Simulation summary

We ran r2SCAN+U on silver cobalt plutonium chloride (AgCoPuCl$_6$) in P-31c and found that its V$_{zz}$(Ag) is -0.53 ×10²¹ V/m², its Ag-site field-gradient asymmetry parameter is 0.51, its V$_{zz}$(Co) is 7.98 ×10²¹ V/m², its Co-site field-gradient asymmetry parameter is 0.05, its unsigned quadrupole coupling constant (QCC) of Co is 81.0 MHz and its highest ν$_{NQR}$(Co) is 17.4 MHz. When HfNb$_2$Al intermetallic in P2$_1$/m is calculated with r2SCAN, the V$_{zz}$(Hf) is 18.0 ×10²¹ V/m², the Hf-site field-gradient asymmetry parameter is 0.30, the unsigned quadrupole coupling constant (QCC) of Hf is 1468 MHz, the highest ν$_{NQR}$(Hf) is 312 MHz, the V$_{zz}$(Al) is 2.18 ×10²¹ V/m² and the Al-site field-gradient asymmetry parameter is 0.16. We ran r2SCAN on scandium rhodium silicide (Sc$_2$RhSi$_2$) in C2/m and found that its V$_{zz}$(Rh) is 4.44 ×10²¹ V/m² and its Rh-site field-gradient asymmetry parameter is 0.55. We ran r2SCAN+rVV10 on Rb$_2$SiTe$_3$ in P-1 and found that its V$_{zz}$(Si) is -2.49 ×10²¹ V/m² and its Si-site field-gradient asymmetry parameter is 0.91.